First-principles data

Ni6Zn2N (P4/mmm) by r2SCAN => Ni–N nearest-neighbor distance 1.84 angstrom, NN Ni–Ni separation 2.49 angstrom, Ni–Zn nearest-neighbor distance 2.49 angstrom
monoclinic NpInBa2S6 (#14) by r2SCAN+rVV10 => Np–S nearest-neighbor distance 2.58 angstrom, In–S nearest-neighbor distance 2.59 angstrom, Ba–S nearest-neighbor distance 3.16 angstrom
rhombohedral V2NaCsBr8 (#148) by r2SCAN+U+rVV10 => V–Br nearest-neighbor distance 2.37 angstrom, Na–Br nearest-neighbor distance 2.94 angstrom, Cs–Br nearest-neighbor distance 3.82 angstrom
tetragonal BePdThSi2 (#119) by r2SCAN => NN Si–Si separation 2.40 angstrom, Be–Si nearest-neighbor distance 2.42 angstrom, Pd–Si nearest-neighbor distance 2.42 angstrom, Th–Si nearest-neighbor distance 3.13 angstrom